With GW (G0W0 from r2SCAN), we obtain for Ba2PdF6 in Cmce a theoretical energy gap of 5.79 eV.
Calculations on Fr2KAs in P63/mmc with DFT-HSE06 yield a theoretical energy gap of 0.31 eV.
Calculations on Li9NS3 in Pm-3m with DFT-HSE06 yield a theoretical energy gap of 3.49 eV.
Calculations on Ca2MnPtO6 in C2/m with DFT-HSE06 yield a theoretical energy gap of 1.53 eV.
Calculations on wattersite Hg₅CrO₆ with DFT-HSE06 yield a theoretical energy gap of 1.98 eV.
Calculations on BaPuS₃ in Pnma, #62 with DFT-HSE06 yield a theoretical energy gap of 1.62 eV.
With DFT-r2SCAN, we obtain for Ba3Pd4Ge2 in C2/m a theoretical energy gap of 0.00 eV.
Calculations on PbGa2Sb2O7 in R32 with DFT-HSE06 yield a theoretical energy gap of 3.69 eV.
With DFT-HSE06, we obtain for EuAsO₂Cl in P2₁/m, #11 a theoretical energy gap of 2.40 eV.
With DFT-r2SCAN, we obtain for SrPbTi₂O₆ in Amm2, #38 a theoretical energy gap of 2.13 eV. In the lab, Pb0.5Sr0.5TiO3 (alloy) shows an optical gap of 3.55 eV (film).
With DFT-r2SCAN, we obtain for LaCuP2 in Fmm2 a theoretical energy gap of 0.00 eV.
Calculations on Na₃RaAs₂ in Immm, #71 with r2SCAN+rVV10 yield a theoretical energy gap of 1.11 eV.
Calculations on Ag₂AuF₃ in C2/m, #12 with DFT-r2SCAN yield a theoretical energy gap of 0.00 eV.
With DFT-HSE06, we obtain for CsAgPS3 in C2/m a theoretical energy gap of 2.93 eV.
Calculations on Ac₂CuGaO₆ in P4/mmm, #123 with DFT-HSE06 yield a theoretical energy gap of 1.95 eV.
With DFT-HSE06, we obtain for Tl₂AuF₈ in C2/m, #12 a theoretical energy gap of 1.29 eV.